Computed values

r2SCAN predicts that Sn$_3$Ge$_3$Se$_5$Te (P4mm, tetragonal) has an energy of formation of -0.24 eV/atom.
OFR2 gives PtGe$_4$ (P3$_1$21, trigonal) (remark: doubtful: it includes the strain energy of another functional's geometry) an energy of formation of -0.10 eV/atom.
HSE06 gives YCa$_2$SbO$_6$ (Fm$\bar{3}$m, cubic) an energy of formation of -2.63 eV/atom.
PET-OMat-S (machine-learned potential) gives Pt3Ni4Cu (I4/mmm) an energy of formation of -0.07 eV/atom.
r2SCAN+rVV10 predicts that Ag$_2$PtY$_3$ (P4/mmm, tetragonal) (remark: doubtful: it includes the strain energy of another functional's geometry) has an energy of formation of -0.67 eV/atom.
PET-MAD-S 1.6+D3(BJ) (machine-learned potential) predicts that Sn$_2$ZrS$_4$Se$_2$ (C2/m, monoclinic) has an energy of formation of -0.91 eV/atom.
PBEsol gives CdLa$_3$O$_4$ (Pm$\bar{3}$m, cubic) an energy of formation of -2.46 eV/atom.
LDA predicts that In$_4$PAsBiSb (Pm, monoclinic) (remark: doubtful: it includes the strain energy of another functional's geometry) has an energy of formation of -0.06 eV/atom.
r2SCAN gives In2Al2SeS3 (C2/m) (C2/m order with 40% unlike pairs) an energy of formation of -0.92 eV/atom.
vdW-DF-cx gives Tl$_2$PdF$_5$ (P4/mmm, tetragonal) (remark: doubtful: it includes the strain energy of another functional's geometry) an energy of formation of -1.68 eV/atom.
r2SCAN gives Cu$_2$Ir$_2$Ru$_3$ (R$\bar{3}$m, rhombohedral) an energy of formation of 0.14 eV/atom.
r2SCAN gives Ga$_2$AlLaO$_6$ (R$\bar{3}$, rhombohedral) an energy of formation of -2.81 eV/atom.
LDA predicts that C6F4I2 (P21/c) (remark: doubtful: it includes the strain energy of another functional's geometry) has an energy of formation of -0.58 eV/atom.
rVV10 gives TaS$_2$H (R3m, rhombohedral) an energy of formation of -0.95 eV/atom.
r2SCAN+rVV10 gives Mo$_2$CoSi$_2$ (C2/m, monoclinic) (remark: doubtful: it includes the strain energy of another functional's geometry) an energy of formation of -0.32 eV/atom.
SevenNet-0 (machine-learned potential) predicts that IrGdCa$_2$ (Cmcm, orthorhombic) has an energy of formation of -0.39 eV/atom.